Formula, Case, Method, Remark, Hf 4f7/2 core-level shift with respect to the substrate line [eV], "Hf 4f7/2 core-level shift excluding final-state screening, relative to the same line of the substrate [eV]", Relaxation contribution to the Hf 4f7/2 chemical shift with respect to the substrate peak [eV]
hydroxyl-covered monoclinic HfO2(-111) with OH densities of 2.3 nm⁻² (terminal) and 2.3 nm⁻² (bridging), "surface Hf atom (bonded to 6 O, and to Br of the adsorbate; 1.5 Å below the adsorbate-free surface's top heavy atom; one of 2 alike) beside intact adsorbed SiBr4, surface coverage 0.76 nm⁻²", r2SCAN ΔSCF on r2SCAN+rVV10 geometries, "its lab check passed, but had no case like this; partly dissociated, with a bond stretched by over 18%; at best metastable, as a reacted form is lower; less sure for a transition metal in a compound", 0.29, 0.26, 0.03